Computed values

monoclinic hafnium dioxide (P2_1/c), P_O, O site, CN = 3 (Hf), d_avg = 2.08 Å, M = 0 μB (q = +7), 1 μB (q = +6); HSE06 (remark: it has rearranged away from the named sites; one charge is never the lowest (negative U); an unsure charge correction; the host also self-traps holes; such barriers missed their lab check, and real ones can be far lower); classical thermal barrier for hole capture from the 1D configuration-coordinate model, starting charge state +6: 0.03 eV; Marcus hole-capture barrier, q = +6: 0.11 eV